DFT results

* rhombohedral BaNi₃ (space group R3̄m), (112̄0) slab, 10.2 Å film: DFT-LDA work function φ 3.25 eV
* orthorhombic La₄As₂TeS (space group Imma), (110) slab, 15.3 Å film: DFT (r2SCAN) work function φ 2.71 eV